Simulation summary

## In2AlGaTe4 [P1]
MGGAC results
mh* (harmonic average over directions): 0.331 m0

## rhombohedral In2MgSiO6 [R3, #146]
rVV10 results
mh* (harmonic average over directions): 4.130 m0